PBEsol predicts that monoclinic CaLuScTe<sub>2</sub>Se<sub>2</sub> (No. 10) has a ΔE<sub>f</sub> of -1.6 eV/atom. PBEsol predicts that orthorhombic intermetallic LaNiIn<sub>2</sub> (No. 65) has a ΔE<sub>f</sub> of -0.4 eV/atom. WC gives Pb2TeS (Imma) a ΔE<sub>f</sub> of -0.3 eV/atom. r2SCAN predicts that trigonal WSnS<sub>4</sub> (tungsten tin sulfide) (No. 156) (remark: doubtful: it includes the strain energy of another functional's geometry) has a ΔE<sub>f</sub> of -0.5 eV/atom. PBE predicts that NdHoFeSi2 (C2/m) has a ΔE<sub>f</sub> of -0.7 eV/atom. LDA gives Ti5Si3 (P63/mcm) (remark: doubtful: it includes the strain energy of another functional's geometry) a ΔE<sub>f</sub> of -0.8 eV/atom. Experiment gives Ti5Si3 (P63/mcm) a formation enthalpy of -138.4 kcal/mol, or -0.7502 eV/atom (298 K). vdW-DF-C09 gives Ca2TiSnO6 (Fm-3m) a ΔE<sub>f</sub> of -2.9 eV/atom. vdW-DF-C09 gives monoclinic NiP<sub>2</sub>SnSe<sub>6</sub> (No. 5) a ΔE<sub>f</sub> of -0.1 eV/atom. PBE+U predicts that Li3Fe2SnO6 (P-1) has a ΔE<sub>f</sub> of -2.0 eV/atom. PBEsol predicts that orthorhombic SrCaVMnO<sub>6</sub> (No. 47) (remark: doubtful) has a ΔE<sub>f</sub> of -2.6 eV/atom. PET-MAD-S 1.6 (machine-learned potential) gives InGaSeTe (Cm) (remark: doubtful: it includes the strain energy of another functional's geometry) a ΔE<sub>f</sub> of -0.5 eV/atom. SevenNet-0 (machine-learned potential) predicts that rhombohedral BaPbS<sub>2</sub> (barium lead sulfide) (No. 166) has a ΔE<sub>f</sub> of -1.3 eV/atom.